Computed values

MgPdCuO4 [Imma], neutral Mg-on-Pd antisite, 28-atom cell / MS-PBEl / total spin magnetic moment of the cell 6 μB / largest single-site spin moment (m_max) 0.836 μB
AlN (aluminium nitride) [R3m], C_N (site 2 of 5), 1-in-35 replacement / PBEsol+D4 / total spin magnetic moment of the cell 1 μB / largest single-site spin moment (m_max) 0.370 μB
1T-vanadium(IV) selenide [P-3m1], Sb_Se, 1-in-18 replacement / HSE06+D3(BJ) (remark: doubtful) / total spin magnetic moment of the cell 5.787 μB / largest single-site spin moment (m_max) 1.716 μB
CrF5 (chromium(V) fluoride) [Pbcm], Ta_Cr, 1-in-4 replacement / LDA+U / total spin magnetic moment of the cell 3.001 μB / largest single-site spin moment (m_max) 1.033 μB
MgAgP [F-43m], neutral P-on-Mg antisite, 24-atom cell / LAK (remark: doubtful) / total spin magnetic moment of the cell 0.333 μB / largest single-site spin moment (m_max) 0.095 μB
MgY2HfO6 [R3], neutral Y_Hf, 40-atom simulation cell / PBEsol / total spin magnetic moment of the cell 1 μB / largest single-site spin moment (m_max) 0.107 μB
α-cristobalite germanium oxide [P41212], Ir_Ge, 1-in-8 replacement / PBEsol+SOC (remark: doubtful: the moment doesn't fit the electron count, so bands are partly filled on this k-mesh) / total spin magnetic moment of the cell 2.722 μB / largest single-site spin moment (m_max) 1.581 μB / maximum magnitude of the site-projected orbital moment 0.399 μB
FeGa3 (iron trigallide) [P42/mnm], Mn_Ga (3-fold site), 1-in-24 replacement / r2SCAN+rVV10 (remark: doubtful) / total spin magnetic moment of the cell 6 μB / largest single-site spin moment (m_max) 4.005 μB
Li4RuH6 [R-3c], neutral Vac_H, 44-atom simulation cell / PBEsol / total spin magnetic moment of the cell 1 μB / largest single-site spin moment (m_max) 0.146 μB
H3CuZnO3Cl [P21/m], neutral H interstitial, 36-atom cell / Hartree-Fock / total spin magnetic moment of the cell 3 μB / largest single-site spin moment (m_max) 0.936 μB
Li2CrF6 [P42/mnm], Zn_Li, 1-in-8 replacement / r2SCAN / total spin magnetic moment of the cell 9 μB / largest single-site spin moment (m_max) 2.076 μB
CaV2O6 (calcium metavanadate) [C2/m], Sn_V, 1-in-6 replacement / PBEsol / total spin magnetic moment of the cell 1 μB / largest single-site spin moment (m_max) 0.663 μB
Mg2In3GaO8 [R-3m], neutral Mg_In, 56-atom simulation cell / r2SCAN / total spin magnetic moment of the cell 0.934 μB / largest single-site spin moment (m_max) 0.070 μB
In2Si2O7 [Fd-3m], Hg substituting for In, 1 in 8 / PBEsol / total spin magnetic moment of the cell 0.996 μB / largest single-site spin moment (m_max) 0.098 μB
Zr3GeO8 [I-42m], Ag_Ge, 1-in-4 replacement / PBEsol / total spin magnetic moment of the cell 1 μB / largest single-site spin moment (m_max) 0.402 μB
CaGe2O5 [Pbam], Ga_Ge (5-fold site), 1-in-8 replacement / r2SCAN / total spin magnetic moment of the cell 1 μB / largest single-site spin moment (m_max) 0.240 μB
BaTiO3 (barium titanium oxide) [Amm2], Lu_Ba, 25% Lu substitution / r2SCAN (remark: doubtful: the moment doesn't fit the electron count, so bands are partly filled on this k-mesh) / total spin magnetic moment of the cell 0.619 μB / largest single-site spin moment (m_max) 0.141 μB
cation-ordered rock-salt trilithium niobate, Zn_Nb, 1-in-4 replacement / r2SCAN / total spin magnetic moment of the cell 3 μB / largest single-site spin moment (m_max) 0.615 μB
TeO3 (tellurium(VI) oxide) [R-3c], Zn_Te, 1-in-8 replacement / r2SCAN+D3(BJ) / total spin magnetic moment of the cell 4 μB / largest single-site spin moment (m_max) 0.492 μB
MgTa2O6 (magnesium ditantalate) [P42/mnm], Cd_Ta, 1-in-8 replacement / PBEsol (remark: doubtful: the moment doesn't fit the electron count, so bands are partly filled on this k-mesh) / total spin magnetic moment of the cell 1.536 μB / largest single-site spin moment (m_max) 0.220 μB
B3 beryllium selenide, Ru_Be, 1-in-27 replacement / MS0 / total spin magnetic moment of the cell 2 μB / largest single-site spin moment (m_max) 1.354 μB
CaPd12 [P6/mmm], Ni substituting for Pd (10-fold site), 1 in 36 / HSE06 (remark: doubtful) / total spin magnetic moment of the cell 11.72 μB
YUO4 [I41/amd], Pa_U, 1-in-4 replacement / r2SCAN / total spin magnetic moment of the cell 3 μB / largest single-site spin moment (m_max) 0.893 μB
Sc3InAl2N6 [Pm], Pb substituting for Sc (site 2 of 3), 1 in 12 / mBEEF / total spin magnetic moment of the cell 1 μB / largest single-site spin moment (m_max) 0.255 μB